Computed values

orthorhombic Ba₂PtAu₂ intermetallic in Cmcm / DFT (PBEsol) / density: 10.13 g/cm³ / energy above competing phases: 53 meV/atom / states at Fermi level: 0.34 per eV per atom
tetragonal palladium aluminum silicide Pd₅AlSi (001) in P4/mmm / RPBE (remark: on the PdAl side of (001), nearest to Al and Pd) / barrier to splitting gaseous CO2 in RPBE: 0.88 eV / transition-state energy for splitting CO2 in RPBE: 0.88 eV / energy of CO2's fragments side by side in RPBE: 0.47 eV